First-principles data

compound	space group	method	separation of the Weyl points nearest the Fermi level by HSE06 [Å⁻¹]	log10 of the conduction electrons per cm³ at 300 K by HSE06
Sb2Te	P21/m	HSE06 with spin-orbit coupling	0.00	20.0